Calculated properties

With GGA-PBEsol, we obtain for W-segregated Ru(0001)/TiN(001) coincidence interface (one solute atom per 1.01 nm², matched at 16:11 surface cells, rotated by 4.3°, TiN strained by 3.1% and -0.2%) (remark: not checked against measurements; an idealized interface, with no sites tried inside the TiN) a segregation energy at the most stable site, relative to a substitutional site in bulk Ru (negative = favorable segregation) of -0.38 eV.
Calculations on Mo at the (11-22)[1-100] symmetric tilt grain boundary of hcp Ru (one solute atom per 0.95 nm²) with r2SCAN meta-GGA (remark: this method missed its lab check) yield a segregation energy at the most stable site, relative to a substitutional site in bulk Ru (negative = favorable segregation) of -0.15 eV.